First-principles data

We ran optB88-vdW//rev-vdW-DF2 on the elementary step C2H4* → 2CH2* on the Ir(100) surface (remark: not checked against measurements) and found that its reaction energy for separately adsorbed reactants and products is 0.02 eV.
We ran HSE06-D3(BJ)//r²SCAN+rVV10 on the reaction O-H* + O-Y(C5H5)2* → (O)2Y(C5H5)* + CpH (later ligand exchange; following O-H* + YCp3 → O-Y(C5H5)2* + CpH; the grafted Y is bonded to one O and one OH of the surface) on hydroxylated Y2O3 (bixbyite) (111), 3.1 bridging OH/nm^2 (1.94 nm² cell) (remark: not checked against measurements) and found that its reaction energy ΔE_r to the isolated products is 1.77 eV, its overall reaction energy to separated products, best site found is 1.64 eV and its reaction energy ΔE before by-product desorption, products adsorbed is 1.75 eV.
We ran rev-vdW-DF2 on hydrogen transfer from adsorbed C2H5 to the Si-terminated HfSi(210) surface (b < c < a setting) to form adsorbed CH3CH (remark: not checked against measurements) and found that its reaction energy for separately adsorbed reactants and products is -0.37 eV.
We ran rev-vdW-DF2//r²SCAN+rVV10 on the reaction O-H* + O-GaMe2* → (O)2GaMe* + CH4 (later ligand exchange; following O-H* + GaMe3 → O-GaMe2* + CH4; the grafted Ga is bonded to one O and one OH of the surface) on Si(100)-2×1 slab with one OH on every dimer atom on one side of the row and one H on every dimer atom on the other (1.18 nm² cell) (remark: not checked against measurements) and found that its reaction energy ΔE with the products at infinite separation is -0.18 eV, its ΔE_r to the adsorbed state, before desorption is -0.33 eV and its E_des of the gas-phase product is 0.15 eV.
When the reaction AlH2(dmap)* → AlH(dmap)* + H* on Ni(111) (dmap: 1-dimethylamino-2-propoxide) is calculated with RPBE//rev-vdW-DF2 (remark: this method puts whole depositions too far uphill), the reaction energy for separately adsorbed reactants and products is 0.54 eV.
We ran RPBE//rev-vdW-DF2 on CH2CCHC(CH2)O* → CH2CCHCCH2* + O* on Al/Cu-terminated η2-CuAl(001) (axes b < c < a) (remark: not checked against measurements) and found that its reaction energy for separately adsorbed reactants and products is -0.29 eV.
We ran r²SCAN+rVV10 on the reaction Al-O + H2 → Al-H + H-O of one molecule with one Al-O bond in amorphous HfAl2O5 (at one 1.8 Å bond picked for a low transition state, with the attacked Al bonded to 4 O, and the leaving O to 3 Al at angles of 120° and 131° to the bond) (remark: this method missed its lab check on reaction energies; a learned potential made the glass; other bonds change too; the search is unsure in glasses with a metal; includes a lasting rearrangement of the glass) and found that its reaction energy relative to the gas-phase molecule and the pristine glass (negative = exothermic) is 0.64 eV.
When the reaction Me* + H* → CH4 (ligand's removal by adsorbed hydrogen; following CH4 → Me* + H*) on adsorbate-free Al(111) (1.10 nm² cell) is calculated with rev-vdW-DF2//r²SCAN+rVV10 (remark: not checked against measurements), the reaction energy ΔE_r to the isolated products is -0.66 eV, the reaction energy ΔE before by-product desorption, products adsorbed is -0.77 eV and the desorption energy of the gas-phase product is 0.11 eV.
When the reaction CCHCHCCHC* → CCHCHC* + CHC* on Al/Ru-terminated RuAl(110) is calculated with r²SCAN+rVV10//rev-vdW-DF2 (remark: not checked against measurements; the slab's lower magnetic state isn't used), the reaction energy for separately adsorbed reactants and products is -0.10 eV.
When the reaction Cl* + H* → HCl(g) (recombinative desorption) at two top atoms that face each other across a trough (Ga-Cl and Sb-H) on otherwise clean GaSb(110) (1.58 nm² cell) is calculated with HSE06-D3(BJ)//r²SCAN+rVV10 (remark: not checked against measurements), the reaction energy ΔE_r to the isolated products is 0.94 eV, the reaction energy ΔE before by-product desorption, products adsorbed is 0.43 eV and the desorption energy of the gas-phase product is 0.51 eV.
When the reaction Si-O + HCl → Si-Cl + H-O of one molecule with one Si-O bond in SiOₓ (amorphous, x = 1.5, cell formula Si44O66) (at one 1.66 Å bond picked for a low transition state, with the attacked Si bonded to 3 O and 1 Si, and the leaving O to 2 Si at an angle of 121° to the bond) is calculated with r²SCAN+rVV10 (remark: this method missed its lab check on reaction energies; the glass is a bond-switching model), the reaction energy relative to the gas-phase molecule and the pristine glass (negative = exothermic) is 0.25 eV.
When the reaction Al(N(CH3)2)2I* → Al(N(CH3)2)2* + I* on Al/Cu-terminated θ-CuAl2(101) is calculated with rev-vdW-DF2 (remark: this method puts whole depositions too far uphill), the reaction energy for separately adsorbed reactants and products is 0.22 eV.
We ran r²SCAN+rVV10//rev-vdW-DF2 on the reaction Hf(N(CH3)2)CpN* → HfCpN* + N(CH3)2* on Hf/N-terminated HfN(100) (remark: this method puts whole depositions too far uphill) and found that its reaction energy for separately adsorbed reactants and products is 0.91 eV.
When the reaction TiCl4 → TiCl3* + Cl* (dissociative adsorption) on monolayer MoS2, with one top S in 16 missing (1.40 nm² cell) is calculated with r²SCAN+rVV10 (remark: not checked against measurements; its electronic state is in doubt), the energy of the product relative to the separated reactants is 0.21 eV.
When the reaction SiI2N(CH3)2* → N(CH3)2* + SiI2* on Si/Ti-terminated Ti5Si3(0001) is calculated with RPBE//rev-vdW-DF2 (remark: not checked against measurements; the program warned about an electronic state), the reaction energy for separately adsorbed reactants and products is -0.06 eV.
When the reaction Al(CH3)2ClF* → Al(CH3)2Cl* + F* on Al-terminated D023-ZrAl3(110) is calculated with rev-vdW-DF2 (remark: this method puts whole depositions too far uphill), the reaction energy for separately adsorbed reactants and products is 0.10 eV.
When NH3(ads) → NH2(ads) + H(ads) on Mo(321) at a PhEt precoverage of 1.2 nm⁻² (1.67 nm² cell, PhEt: ethylbenzene) is calculated with optB88-vdW//rev-vdW-DF2 (remark: not checked against measurements), the reaction energy for separately adsorbed reactants and products is -1.45 eV.
We ran HSE06-D3(BJ)//r²SCAN+rVV10 on the ligand transfer F* + SiF2Cl2 → Cl* + SiF3Cl, which hands Cl to a top La atom (originally bonded to 9 F) on LaF3(0001) surface (1.33 nm² cell) (remark: not checked against measurements; other bonds change too) and found that its ΔE_rxn from the most strongly bound state found to the separated products is 0.84 eV.
When the etch step (*As)2(*AsBr)InBr → the surface without it + InBr(g) (InBr leaving; once the site has reacted with 1 Br2) on bare (110) facet of InAs (1.57 nm² cell) is calculated with RPBE//r²SCAN+rVV10 (remark: not checked against measurements), the overall reaction energy to the desorbed products is 1.14 eV.
We ran PBE0-D3(BJ) on r²SCAN+rVV10 geometries on the reaction Si-C + H2S → Si-SH + H-C of one molecule with one Si-C bond in H-free amorphous silicon oxycarbide with 9 at.% C (Si42C10O64 model) (at one 1.97 Å bond picked for a low product, with the attacked Si bonded to 3 O and 1 C, and the leaving C to 4 Si at angles of 100°, 110° and 111° to the bond) (remark: the same calculation in r2SCAN+rVV10 missed its lab check on reaction energies; the glass is a bond-switching model) and found that its reaction energy relative to the gas-phase molecule and the pristine glass (negative = exothermic) is -2.04 eV.
When the reaction Sc (adatom) + Al (top layer) → Sc (top layer) + Al (adatom) (an adatom's exchange into the top layer) on clean AlN(11-20) (1.07 nm² cell) is calculated with HSE06-D3(BJ)//r²SCAN+rVV10 (remark: not checked against measurements), the reaction energy (ΔE_rxn) is -1.25 eV.
We ran HSE06-D3(BJ)//r²SCAN+rVV10 with a ωB97M-V cluster correction on the etch step (*O)SiF3 + CH3F(g) → *OCH3 + SiF4(g) (CH3F breaking the last Si-O back bond; once the site has reacted with 1 HF) on α-quartz SiO2(0001) with 9.7 F per nm² (1.44 nm² cell) (remark: not checked against measurements; other bonds change too) and found that its energy of reaction for infinitely separated reactants and products is -0.11 eV, its relative energy of the adsorbed product state (separated reactants = 0) is -0.32 eV and its desorption energy E_des of the volatile product is 0.21 eV.
We ran rev-vdW-DF2 on the reaction cyclo[C(CH2CH3)(SiI2)CHCHCHCH]* → (EtCp)* + SiI2* on Ni/Si-terminated NiSi(010) (axes b < a < c) (remark: not checked against measurements) and found that its reaction energy for separately adsorbed reactants and products is -0.44 eV.
We ran r²SCAN on r²SCAN+rVV10 geometries on the reaction La-O + H2 → La-H + H-O of one molecule with one La-O bond in LaAlO3 (amorphous) (mean over 3 typical bonds) (remark: the same calculation in r2SCAN+rVV10 missed its lab check on reaction energies; a learned potential made the glass; the search is unsure in glasses with a metal; at some sites the attacked bond doesn't fully break; at some sites it includes a lasting rearrangement of the glass) and found that its reaction energy relative to the gas-phase molecule and the pristine glass (negative = exothermic) is 1.62 eV.
When the reaction As-Se + H2 → As-H + H-Se of one molecule with one As-Se bond in As2Se3 (amorphous) (at one 2.42 Å bond picked as typical, with the attacked As bonded to 3 Se, and the leaving Se to 2 As at an angle of 91° to the bond) is calculated with r²SCAN on r²SCAN+rVV10 geometries (remark: the same calculation in r2SCAN+rVV10 missed its lab check on reaction energies; a learned potential made the glass; the attacked bond doesn't fully break), the reaction energy relative to the gas-phase molecule and the pristine glass (negative = exothermic) is 1.13 eV.
We ran rev-vdW-DF2 on CH3OH(ads) → CH3(ads) + OH(ads) on Ni2Al3(10-11) with Al termination (remark: not checked against measurements) and found that its reaction energy for separately adsorbed reactants and products is -2.25 eV.
When the reaction H* + H* → H2(g) (recombinative desorption) at facing atoms of two dimer rows (Ge-H and Ge-H) on Ge(001)-(2×1) with no spectator adsorbates around the reaction site (2.56 nm² cell) is calculated with HSE06-D3(BJ)//r²SCAN+rVV10 (remark: not checked against measurements), the reaction energy ΔE_r to the isolated products is 0.77 eV, the reaction energy ΔE before by-product desorption, products adsorbed is 0.67 eV and the desorption energy of the gas-phase product is 0.09 eV.
We ran optB88-vdW//rev-vdW-DF2 on the dissociation of adsorbed Rh(chd) into adsorbed Rh and adsorbed chd on Rh(100) (chd: 1,3-cyclohexadiene) (remark: this method puts whole depositions too far uphill) and found that its reaction energy for separately adsorbed reactants and products is -0.11 eV.
We ran r²SCAN+rVV10//rev-vdW-DF2 on the reaction SiH2Cl2* → SiH2Cl* + Cl* on Si-terminated CoSi2(111) precovered with 3.4 (EtCp) per nm² (1.49 nm² cell) (remark: not checked against measurements; the layer rearranges into a lower form than its reference; the layer has a lower arrangement that the search missed) and found that its reaction energy for separately adsorbed reactants and products is 0.31 eV.
We ran r²SCAN on r²SCAN+rVV10 geometries on the reaction In-O + CH3OH → In-OCH3 + H-O of one molecule with one In-O bond in amorphous In2O3 (at one 2.12 Å bond picked for a low product, with the attacked In bonded to 6 O, and the leaving O to 4 In at angles of 94°, 94° and 115° to the bond) (remark: the same calculation in r2SCAN+rVV10 missed its lab check on reaction energies; a learned potential made the glass; other bonds change too; the search is unsure in glasses with a metal; the molecule splits at another bond first; the attacked bond doesn't fully break) and found that its reaction energy relative to the gas-phase molecule and the pristine glass (negative = exothermic) is 0.93 eV.
When the etch step (*Si)GeCl3 + *Si-Cl → *Si-*Si + GeCl4(g), where the two that stay were already bonded before the step (GeCl4 leaving, with a neighbour's Cl; once the site has reacted with 2 Cl2) on Si0.5Ge0.5(100)-(2×1), with one Cl on each dimer atom (at a site where one Ge atom starts bonded to Cl at 2.17, Cl at 2.17, Cl at 2.17, Si at 2.52 Å, 1.22 nm² cell) is calculated with HSE06-D3(BJ)//r²SCAN+rVV10 (remark: not checked against measurements; includes the strain of a crowded layer; one random arrangement of the alloy; the atom is taken from another neighbour than the equation's), the reaction energy (to separated products), optimal site found is 0.41 eV.
We ran RPBE//rev-vdW-DF2 on Ti(CH3)2(ads) → Ti(CH2)(CH3)(ads) + H(ads) on C54-TiSi2(131) (Si/Ti termination, a < b < c) (remark: this method puts whole depositions too far uphill) and found that its reaction energy for separately adsorbed reactants and products is 0.67 eV.